Computed values

[DFT (LDA)] bcc Mo, ε = +2.4% along [111], all other strain components zero: density of states within about 0.2 eV of the Fermi level = 0.630 states/eV per atom, mean Fermi velocity = 8.050 10⁵ m/s, energy relative to the unstrained cell = 10.65 meV/atom, uniaxial stress, positive in tension = 9.381 GPa
[DFT-PBEsol] MnP-type FeP (space group Pnma), -3% biaxial strain in the (010) plane, other dimensions held (remark: doubtful): density of states within about 0.2 eV of the Fermi level = 0.364 states/eV per atom
[BLYP] CaZrP2 (space group R-3m): density of states within about 0.2 eV of the Fermi level = 0.137 states/eV per atom, shear modulus (Hill average) = 51.18 GPa, Young's modulus (Hill average) = 125.0 GPa, elastic constant C11 = 143.8 GPa, elastic constant C12 = 37.66 GPa, elastic constant C13 = 44.61 GPa
[RPBE] TaTiSi2 (space group R-3m), -1% biaxial strain parallel to (0001): density of states within about 0.2 eV of the Fermi level = 0.588 states/eV per atom, mean Fermi velocity = 4.136 10⁵ m/s